DFT results

2D heterostructure WSe2/HfS2 by r2SCAN+rVV10 → areal binding energy 15.7 meV/Å², interlayer distance 3.46 Å, interface dipole potential step -0.0663 eV
P-62m TaN(10-10) on F-43m BeTe(110) by r2SCAN+rVV10 (remark: this method failed a lab check: work of separation) → work of separation W_sep 1.92 J/m²
hexagonal TaSi2(0001) on a tetragonal SnF4(001) substrate by r2SCAN+rVV10 (remark: this method failed a lab check: work of separation) → work of separation W_sep 1.33 J/m²
cubic CaO(100)/hexagonal ScAl3C3(10-10) junction by r2SCAN+rVV10 with HSE06 band edges → valence-band offset (film minus the substrate) -2.60 eV, conduction-band offset (film minus the substrate) 1.98 eV
tetragonal NbAs(101) on a cubic GaSb(110) substrate by r2SCAN+rVV10 (remark: this method failed a lab check: work of separation) → work of separation W_sep 1.63 J/m²
TaRu2Be (Fm-3m) by r²SCAN → average volume per atom 13.5 Å3/atom
tetragonal TiAl(101) on a tetragonal SnO2(100) substrate, lattice match 4 by r2SCAN+rVV10 → shortest interatomic distance across the interface 1.84 Å, interfacial dipole energy -1.54 eV
body-centered cubic Mo(100) on a rock-salt NbN(100) substrate by r2SCAN+rVV10 → work of separation W_sep 5.85 J/m², shortest interatomic distance across the interface 2.12 Å, contact potential difference Φ(film) − Φ(substrate) 0.621 eV
rhombohedral AlF3(01-12) on a tetragonal Zr3GeO8(001) substrate by r2SCAN+rVV10 → work of separation W_sep 1.39 J/m², shortest interatomic distance across the interface 1.90 Å, interfacial dipole energy 2.95 eV
cubic BaNbO3(111)/rhombohedral CaSnF6(11-20), lattice match 2 by r2SCAN+rVV10 with HSE06 band edges (remark: this method failed a lab check: a barrier's change between two metals on one substrate) → Schottky barrier Φn 0.620 eV, Schottky barrier Φp 7.35 eV
Fm-3m KCl(110) on P4/nmm AcOCl(001), fit 2 by r2SCAN+rVV10 with HSE06 band edges → valence-band offset (film minus the substrate) -0.636 eV, conduction-band offset (film minus the substrate) 0.267 eV
Fm-3m LiCl(100) on P21/m Zn3Mo2O9(10-2) by r2SCAN+rVV10 with HSE06 band edges → valence-band offset (film minus the substrate) -0.507 eV, conduction-band offset (film minus the substrate) 2.98 eV